formula & system & method & remark & result \\
\hline
h-BN-like Al0.67Sc0.33N with 16.7% Ga substitution on the cation sublattice, layers constrained to be planar & film constrained in plane to the (0001) net of the wurtzite phase, equibiaxial strain 0%, alloy modeled by one Al24Sc16Ga8N48 SQS & LDA & not checked against measurements & energy referenced to the wurtzite film 226.5 meV per formula unit \\
single Ag atom on S-deficient freestanding monolayer 1H-WS2, one S atom removed from the top surface & - & r2SCAN+rVV10 & not checked against measurements & through-layer migration barrier for an atom landing on the upper face, relative to its landing site 6.98 eV; E_b(bottom→top) through the sheet, referenced to the landing site 5.47 eV \\
zinc-blende Si0.5Ge0.5 & Zn_Si, ordered alloy, lowest-energy configuration for each charge state & HSE06 & not checked against measurements & relaxation volume at charge -1, Fermi level at the top of the valence band 3.8 Å^3; relaxation volume in charge state -1 with the Fermi level at the conduction band minimum 6.6 Å^3; slope of defect formation energy vs. (001) biaxial tensile strain, charge state -1, Fermi level at VBM -26 meV/%; strain sensitivity of the defect formation energy under [110] uniaxial tensile stress, signed minimum over orientations (q = -1, Fermi level at VBM) -38 meV/%; formation energy change per unit tensile strain under [110] uniaxial stress, highest value over orientations, q = -1, E_F at the valence band maximum 13 meV/% \\
free-standing Janus WSSe ML (2H) containing Cl at one S site & - & HSE06 & such sites, shapes and spins missed their lab check & total magnetic moment (spin only) in charge state -1 0.0 Bohr magnetons; d_NN(Cl–W), q = -1 2.54 Å; net atomic charge of Cl from Bader analysis, charge state -1 -0.57 e \\